orthorhombic hafnium monosilicide (Pnma), 0.2 at.% Si-rich by r2SCAN + transition-state theory with r2SCAN vibrations (remark: this method missed its lab check on diffusion in compounds; a lower path may exist) => Arrhenius activation energy at 300 °C of the net-transport (not tracer) diffusivity of Si (along a) 4.25 eV, log10 of the net-transport (not tracer) diffusivity of Si in cm²/s at 100 °C (along a) -58.8, log10 of the net-transport (not tracer) diffusivity of Si in cm²/s at 300 °C (along a) -38.8, log10 of the net-transport (not tracer) diffusivity of Si in cm²/s at 400 °C (along a) -33.3, prefactor of the net-transport (not tracer) diffusivity of Si (along a) 0.03 cm²/s, activation volume of the net-transport (not tracer) diffusivity of Si (along a) 0.34 atomic volumes
TaSi2 (P6222), 0.2 at.% excess Ta by PBEsol + transition-state theory with r2SCAN vibrations (remark: the same calculation in r2SCAN missed its lab check on diffusion in compounds; a lower path may exist) => Arrhenius activation energy at 300 °C of the net-transport (not tracer) diffusivity of Si (in the basal plane) 1.64 eV, log10 of the net-transport (not tracer) diffusivity of Si in cm²/s at 100 °C (in the basal plane) -25.1, log10 of the net-transport (not tracer) diffusivity of Si in cm²/s at 300 °C (in the basal plane) -17.4, log10 of the net-transport (not tracer) diffusivity of Si in cm²/s at 400 °C (in the basal plane) -15.2
orthorhombic zirconium monosilicide (Cmcm), 0.2 at.% Si-rich by PBEsol + transition-state theory with r2SCAN vibrations (remark: the same calculation in r2SCAN missed its lab check on diffusion in compounds; a lower path may exist) => Arrhenius activation energy at 300 °C of the net-transport (not tracer) diffusivity of Si (along b) 4.07 eV, log10 of the net-transport (not tracer) diffusivity of Si in cm²/s at 100 °C (along b) -60.2, log10 of the net-transport (not tracer) diffusivity of Si in cm²/s at 300 °C (along b) -41.0, log10 of the net-transport (not tracer) diffusivity of Si in cm²/s at 400 °C (along b) -35.7
hexagonal vanadium disilicide (P6222), 0.2 at.% V-rich by RPBE + transition-state theory with r2SCAN vibrations (remark: the same calculation in r2SCAN missed its lab check on diffusion in compounds; leaves out a mechanism that could be faster; a lower path may exist) => Arrhenius activation energy at 300 °C of the net-transport (not tracer) diffusivity of Si (in the basal plane) 1.83 eV, log10 of the net-transport (not tracer) diffusivity of Si in cm²/s at 100 °C (in the basal plane) -27.2, log10 of the net-transport (not tracer) diffusivity of Si in cm²/s at 300 °C (in the basal plane) -18.6, log10 of the net-transport (not tracer) diffusivity of Si in cm²/s at 400 °C (in the basal plane) -16.2
orthorhombic Rh2Si (Pnma), 0.2 at.% Rh-rich by RPBE + transition-state theory with r2SCAN vibrations (remark: the same calculation in r2SCAN missed its lab check on diffusion in compounds; a lower path may exist) => Arrhenius activation energy at 300 °C of the net-transport (not tracer) diffusivity of Si (along a) 2.85 eV, log10 of the net-transport (not tracer) diffusivity of Si in cm²/s at 100 °C (along a) -40.9, log10 of the net-transport (not tracer) diffusivity of Si in cm²/s at 300 °C (along a) -27.6, log10 of the net-transport (not tracer) diffusivity of Si in cm²/s at 400 °C (along a) -23.9
hexagonal niobium disilicide (P6222), 0.2 at.% Nb-rich by r2SCAN + transition-state theory with r2SCAN vibrations (remark: this method missed its lab check on diffusion in compounds; a lower path may exist) => Arrhenius activation energy at 300 °C of the net-transport (not tracer) diffusivity of Si (in the basal plane) 1.79 eV, log10 of the net-transport (not tracer) diffusivity of Si in cm²/s at 100 °C (in the basal plane) -27.0, log10 of the net-transport (not tracer) diffusivity of Si in cm²/s at 300 °C (in the basal plane) -18.5, log10 of the net-transport (not tracer) diffusivity of Si in cm²/s at 400 °C (in the basal plane) -16.2, prefactor of the net-transport (not tracer) diffusivity of Si (in the basal plane) 0.002 cm²/s, activation volume of the net-transport (not tracer) diffusivity of Si (in the basal plane) 0.76 atomic volumes
cubic trimolybdenum silicide (Pm-3n), 0.2 at.% Si-rich by RPBE + transition-state theory with r2SCAN vibrations (remark: the same calculation in r2SCAN missed its lab check on diffusion in compounds; a lower path may exist) => Arrhenius activation energy at 300 °C of the net-transport (not tracer) diffusivity of Si 2.74 eV, log10 of the net-transport (not tracer) diffusivity of Si in cm²/s at 100 °C -42.0, log10 of the net-transport (not tracer) diffusivity of Si in cm²/s at 300 °C -29.0, log10 of the net-transport (not tracer) diffusivity of Si in cm²/s at 400 °C -25.5
orthorhombic yttrium monosilicide (Cmcm), 0.2 at.% Si-rich by PBEsol + transition-state theory with r2SCAN vibrations (remark: the same calculation in r2SCAN missed its lab check on diffusion in compounds; a lower path may exist) => Arrhenius activation energy at 300 °C of the net-transport (not tracer) diffusivity of Si (along c) 2.50 eV, log10 of the net-transport (not tracer) diffusivity of Si in cm²/s at 100 °C (along c) -36.1, log10 of the net-transport (not tracer) diffusivity of Si in cm²/s at 300 °C (along c) -24.4, log10 of the net-transport (not tracer) diffusivity of Si in cm²/s at 400 °C (along c) -21.1
CaSi2 (R-3m), 0.2 at.% excess Ca by RPBE + transition-state theory with r2SCAN vibrations (remark: the same calculation in r2SCAN missed its lab check on diffusion in compounds; a lower path may exist; may not be converged with the cell's size) => Arrhenius activation energy at 300 °C of the net-transport (not tracer) diffusivity of Si (along c) 3.32 eV, log10 of the net-transport (not tracer) diffusivity of Si in cm²/s at 100 °C (along c) -54.3, log10 of the net-transport (not tracer) diffusivity of Si in cm²/s at 300 °C (along c) -36.7, log10 of the net-transport (not tracer) diffusivity of Si in cm²/s at 400 °C (along c) -32.4
tetragonal pentamolybdenum trisilicide (I4/mcm), 0.2 at.% Mo-rich by RPBE + transition-state theory with r2SCAN vibrations (remark: the same calculation in r2SCAN missed its lab check on diffusion in compounds; a lower path may exist) => Arrhenius activation energy at 300 °C of the net-transport (not tracer) diffusivity of Si (along c) 1.54 eV, log10 of the net-transport (not tracer) diffusivity of Si in cm²/s at 100 °C (along c) -24.5, log10 of the net-transport (not tracer) diffusivity of Si in cm²/s at 300 °C (along c) -17.3, log10 of the net-transport (not tracer) diffusivity of Si in cm²/s at 400 °C (along c) -15.3
ZrSi2 (Cmcm), 0.2 at.% excess Zr by PBEsol + transition-state theory with r2SCAN vibrations (remark: the same calculation in r2SCAN missed its lab check on diffusion in compounds; a lower path may exist) => Arrhenius activation energy at 300 °C of the net-transport (not tracer) diffusivity of Si (along a) 1.39 eV, log10 of the net-transport (not tracer) diffusivity of Si in cm²/s at 100 °C (along a) -21.2, log10 of the net-transport (not tracer) diffusivity of Si in cm²/s at 300 °C (along a) -14.6, log10 of the net-transport (not tracer) diffusivity of Si in cm²/s at 400 °C (along a) -12.8
tetragonal pentatungsten trisilicide (I4/mcm), 0.2 at.% Si-rich by r2SCAN + transition-state theory with r2SCAN vibrations (remark: this method missed its lab check on diffusion in compounds; leaves out a mechanism that could be faster; a lower path may exist) => Arrhenius activation energy at 300 °C of the net-transport (not tracer) diffusivity of Si (in the basal plane) 4.86 eV, log10 of the net-transport (not tracer) diffusivity of Si in cm²/s at 100 °C (in the basal plane) -68.2, log10 of the net-transport (not tracer) diffusivity of Si in cm²/s at 300 °C (in the basal plane) -45.2, log10 of the net-transport (not tracer) diffusivity of Si in cm²/s at 400 °C (in the basal plane) -38.9, prefactor of the net-transport (not tracer) diffusivity of Si (in the basal plane) 0.003 cm²/s, activation volume of the net-transport (not tracer) diffusivity of Si (in the basal plane) -0.70 atomic volumes
tetragonal diplatinum silicide (I4/mmm), 0.2 at.% Pt-rich by RPBE + transition-state theory with r2SCAN vibrations (remark: the same calculation in r2SCAN missed its lab check on diffusion in compounds; a lower path may exist) => Arrhenius activation energy at 300 °C of the net-transport (not tracer) diffusivity of Si (along c) 2.82 eV, log10 of the net-transport (not tracer) diffusivity of Si in cm²/s at 100 °C (along c) -39.7, log10 of the net-transport (not tracer) diffusivity of Si in cm²/s at 300 °C (along c) -26.4, log10 of the net-transport (not tracer) diffusivity of Si in cm²/s at 400 °C (along c) -22.8
orthorhombic palladium monosilicide (Pnma), at stoichiometry by RPBE + transition-state theory with r2SCAN vibrations (remark: the same calculation in r2SCAN missed its lab check on diffusion in compounds; a lower path may exist) => Arrhenius activation energy at 300 °C of the net-transport (not tracer) diffusivity of Si (along a) 1.75 eV, log10 of the net-transport (not tracer) diffusivity of Si in cm²/s at 100 °C (along a) -25.2, log10 of the net-transport (not tracer) diffusivity of Si in cm²/s at 300 °C (along a) -16.9, log10 of the net-transport (not tracer) diffusivity of Si in cm²/s at 400 °C (along a) -14.6
cubic cobalt disilicide (Fm-3m), 0.2 at.% Co-rich by r2SCAN + transition-state theory with r2SCAN vibrations (remark: this method missed its lab check on diffusion in compounds; a lower path may exist) => Arrhenius activation energy at 300 °C of the net-transport (not tracer) diffusivity of Si 4.02 eV, activation volume of the net-transport (not tracer) diffusivity of Si 1.21 atomic volumes
Hf2Si (I4/mcm), stoichiometric crystal by r2SCAN + transition-state theory with r2SCAN vibrations (remark: this method missed its lab check on diffusion in compounds; a lower path may exist) => Arrhenius activation energy at 300 °C of the net-transport (not tracer) diffusivity of Si (in the basal plane) 6.31 eV, log10 of the net-transport (not tracer) diffusivity of Si in cm²/s at 100 °C (in the basal plane) -84.6, log10 of the net-transport (not tracer) diffusivity of Si in cm²/s at 300 °C (in the basal plane) -54.8, log10 of the net-transport (not tracer) diffusivity of Si in cm²/s at 400 °C (in the basal plane) -46.6, prefactor of the net-transport (not tracer) diffusivity of Si (in the basal plane) 5 cm²/s, activation volume of the net-transport (not tracer) diffusivity of Si (in the basal plane) 0.62 atomic volumes
orthorhombic calcium monosilicide (Cmcm), at stoichiometry by PBEsol + transition-state theory with r2SCAN vibrations (remark: the same calculation in r2SCAN missed its lab check on diffusion in compounds; a lower path may exist) => Arrhenius activation energy at 300 °C of the net-transport (not tracer) diffusivity of Si (along a) 2.77 eV, log10 of the net-transport (not tracer) diffusivity of Si in cm²/s at 100 °C (along a) -37.7, log10 of the net-transport (not tracer) diffusivity of Si in cm²/s at 300 °C (along a) -24.6, log10 of the net-transport (not tracer) diffusivity of Si in cm²/s at 400 °C (along a) -21.0
orthorhombic iridium monosilicide (Pnma), 0.2 at.% Si-rich by PBEsol + transition-state theory with r2SCAN vibrations (remark: the same calculation in r2SCAN missed its lab check on diffusion in compounds; the perfect crystal would probably distort at 0 K; the crystal distorts easily, so it may depend on the cell; may not be converged with the cell's size; a lower path may exist) => Arrhenius activation energy at 300 °C of the net-transport (not tracer) diffusivity of Si (along b) 1.89 eV, log10 of the net-transport (not tracer) diffusivity of Si in cm²/s at 100 °C (along b) -30.1, log10 of the net-transport (not tracer) diffusivity of Si in cm²/s at 300 °C (along b) -21.2, log10 of the net-transport (not tracer) diffusivity of Si in cm²/s at 400 °C (along b) -18.7
orthorhombic Ru2Si (Pnma), 0.2 at.% Si-rich by RPBE + transition-state theory with r2SCAN vibrations (remark: the same calculation in r2SCAN missed its lab check on diffusion in compounds; a lower path may exist) => Arrhenius activation energy at 300 °C of the net-transport (not tracer) diffusivity of Si (along c) 2.16 eV, log10 of the net-transport (not tracer) diffusivity of Si in cm²/s at 100 °C (along c) -34.1, log10 of the net-transport (not tracer) diffusivity of Si in cm²/s at 300 °C (along c) -23.8, log10 of the net-transport (not tracer) diffusivity of Si in cm²/s at 400 °C (along c) -21.0
tetragonal ditantalum silicide (I4/mcm), at stoichiometry by r2SCAN + transition-state theory with r2SCAN vibrations (remark: this method missed its lab check on diffusion in compounds; a lower path may exist) => Arrhenius activation energy at 300 °C of the net-transport (not tracer) diffusivity of Si (along c) 4.14 eV, log10 of the net-transport (not tracer) diffusivity of Si in cm²/s at 100 °C (along c) -56.2, log10 of the net-transport (not tracer) diffusivity of Si in cm²/s at 300 °C (along c) -36.7, log10 of the net-transport (not tracer) diffusivity of Si in cm²/s at 400 °C (along c) -31.3, prefactor of the net-transport (not tracer) diffusivity of Si (along c) 0.4 cm²/s, activation volume of the net-transport (not tracer) diffusivity of Si (along c) 0.46 atomic volumes
orthorhombic scandium monosilicide (Cmcm), at stoichiometry by r2SCAN + transition-state theory with r2SCAN vibrations (remark: this method missed its lab check on diffusion in compounds; a lower path may exist) => Arrhenius activation energy at 300 °C of the net-transport (not tracer) diffusivity of Si (along c) 2.81 eV, log10 of the net-transport (not tracer) diffusivity of Si in cm²/s at 100 °C (along c) -39.2, log10 of the net-transport (not tracer) diffusivity of Si in cm²/s at 300 °C (along c) -26.0, log10 of the net-transport (not tracer) diffusivity of Si in cm²/s at 400 °C (along c) -22.3, prefactor of the net-transport (not tracer) diffusivity of Si (along c) 0.05 cm²/s, activation volume of the net-transport (not tracer) diffusivity of Si (along c) 0.84 atomic volumes
cubic cobalt monosilicide (P213), 0.2 at.% Co-rich by RPBE + transition-state theory with r2SCAN vibrations (remark: the same calculation in r2SCAN missed its lab check on diffusion in compounds; a lower path may exist) => Arrhenius activation energy at 300 °C of the net-transport (not tracer) diffusivity of Si 1.89 eV
orthorhombic titanium disilicide (Cmcm), 0.2 at.% Ti-rich by PBEsol + transition-state theory with r2SCAN vibrations (remark: the same calculation in r2SCAN missed its lab check on diffusion in compounds; leaves out a mechanism that could be faster; a lower path may exist) => Arrhenius activation energy at 300 °C of the net-transport (not tracer) diffusivity of Si (along b) 2.00 eV, log10 of the net-transport (not tracer) diffusivity of Si in cm²/s at 100 °C (along b) -28.9, log10 of the net-transport (not tracer) diffusivity of Si in cm²/s at 300 °C (along b) -19.5, log10 of the net-transport (not tracer) diffusivity of Si in cm²/s at 400 °C (along b) -16.9
cubic nickel disilicide (Fm-3m), 0.2 at.% Ni-rich by r2SCAN + transition-state theory with r2SCAN vibrations (remark: this method missed its lab check on diffusion in compounds; which defect holds an off-stoichiometry is unsure; leaves out a mechanism that could be faster) => Arrhenius activation energy at 300 °C of the net-transport (not tracer) diffusivity of Si 1.55 eV, log10 of the net-transport (not tracer) diffusivity of Si in cm²/s at 100 °C -23.9, log10 of the net-transport (not tracer) diffusivity of Si in cm²/s at 300 °C -16.6, log10 of the net-transport (not tracer) diffusivity of Si in cm²/s at 400 °C -14.5, prefactor of the net-transport (not tracer) diffusivity of Si 0.001 cm²/s, activation volume of the net-transport (not tracer) diffusivity of Si 0.70 atomic volumes
orthorhombic nickel monosilicide (Pnma), at stoichiometry by RPBE + transition-state theory with r2SCAN vibrations (remark: the same calculation in r2SCAN missed its lab check on diffusion in compounds; a lower path may exist) => Arrhenius activation energy at 300 °C of the net-transport (not tracer) diffusivity of Si (along a) 2.69 eV, log10 of the net-transport (not tracer) diffusivity of Si in cm²/s at 100 °C (along a) -37.4, log10 of the net-transport (not tracer) diffusivity of Si in cm²/s at 300 °C (along a) -24.7, log10 of the net-transport (not tracer) diffusivity of Si in cm²/s at 400 °C (along a) -21.2
tetragonal dizirconium silicide (I4/mcm), at stoichiometry by PBEsol + transition-state theory with r2SCAN vibrations (remark: the same calculation in r2SCAN missed its lab check on diffusion in compounds; a lower path may exist) => Arrhenius activation energy at 300 °C of the net-transport (not tracer) diffusivity of Si (in the basal plane) 5.29 eV, log10 of the net-transport (not tracer) diffusivity of Si in cm²/s at 100 °C (in the basal plane) -70.9, log10 of the net-transport (not tracer) diffusivity of Si in cm²/s at 300 °C (in the basal plane) -46.0, log10 of the net-transport (not tracer) diffusivity of Si in cm²/s at 400 °C (in the basal plane) -39.1
LaSi2 (I41/amd), stoichiometric crystal by PBEsol + transition-state theory with r2SCAN vibrations (remark: the same calculation in r2SCAN missed its lab check on diffusion in compounds; leaves out a mechanism that could be faster; a lower path may exist) => Arrhenius activation energy at 300 °C of the net-transport (not tracer) diffusivity of Si (along c) 1.38 eV, log10 of the net-transport (not tracer) diffusivity of Si in cm²/s at 100 °C (along c) -19.9, log10 of the net-transport (not tracer) diffusivity of Si in cm²/s at 300 °C (along c) -13.5, log10 of the net-transport (not tracer) diffusivity of Si in cm²/s at 400 °C (along c) -11.7
Ni3Si (Pm-3m), 0.2 at.% excess Ni by PBEsol + transition-state theory with r2SCAN vibrations (remark: the same calculation in r2SCAN missed its lab check on diffusion in compounds; uses lower magnetic states in which it wasn't relaxed) => Arrhenius activation energy at 300 °C of the net-transport (not tracer) diffusivity of Si 3.31 eV, log10 of the net-transport (not tracer) diffusivity of Si in cm²/s at 100 °C -47.4, log10 of the net-transport (not tracer) diffusivity of Si in cm²/s at 300 °C -31.9, log10 of the net-transport (not tracer) diffusivity of Si in cm²/s at 400 °C -27.6
hexagonal pentatitanium trisilicide (P63/mcm), at stoichiometry by PBEsol + transition-state theory with r2SCAN vibrations (remark: the same calculation in r2SCAN missed its lab check on diffusion in compounds; a lower path may exist) => Arrhenius activation energy at 300 °C of the net-transport (not tracer) diffusivity of Si (along c) 3.95 eV, log10 of the net-transport (not tracer) diffusivity of Si in cm²/s at 100 °C (along c) -52.8, log10 of the net-transport (not tracer) diffusivity of Si in cm²/s at 300 °C (along c) -34.2, log10 of the net-transport (not tracer) diffusivity of Si in cm²/s at 400 °C (along c) -29.0
hexagonal dipalladium silicide (P-62m), 0.2 at.% Si-rich by r2SCAN + transition-state theory with r2SCAN vibrations (remark: this method missed its lab check on diffusion in compounds; the crystal distorts easily, so it may depend on the cell; a lower path may exist) => Arrhenius activation energy at 300 °C of the net-transport (not tracer) diffusivity of Si (along c) 0.00 eV, activation volume of the net-transport (not tracer) diffusivity of Si (along c) 0.00 atomic volumes
cubic osmium monosilicide (Pm-3m), 0.2 at.% Os-rich by r2SCAN + transition-state theory with r2SCAN vibrations (remark: this method missed its lab check on diffusion in compounds; uses lower magnetic states in which it wasn't relaxed; a lower path may exist) => Arrhenius activation energy at 300 °C of the net-transport (not tracer) diffusivity of Si 2.03 eV, log10 of the net-transport (not tracer) diffusivity of Si in cm²/s at 100 °C -31.0, log10 of the net-transport (not tracer) diffusivity of Si in cm²/s at 300 °C -21.4, log10 of the net-transport (not tracer) diffusivity of Si in cm²/s at 400 °C -18.7, prefactor of the net-transport (not tracer) diffusivity of Si 0.0003 cm²/s, activation volume of the net-transport (not tracer) diffusivity of Si 0.55 atomic volumes
orthorhombic lutetium monosilicide (Cmcm), at stoichiometry by r2SCAN + transition-state theory with r2SCAN vibrations (remark: this method missed its lab check on diffusion in compounds; a lower path may exist) => Arrhenius activation energy at 300 °C of the net-transport (not tracer) diffusivity of Si (along a) 4.88 eV, log10 of the net-transport (not tracer) diffusivity of Si in cm²/s at 100 °C (along a) -65.6, log10 of the net-transport (not tracer) diffusivity of Si in cm²/s at 300 °C (along a) -42.6, log10 of the net-transport (not tracer) diffusivity of Si in cm²/s at 400 °C (along a) -36.2, prefactor of the net-transport (not tracer) diffusivity of Si (along a) 2 cm²/s, activation volume of the net-transport (not tracer) diffusivity of Si (along a) 0.32 atomic volumes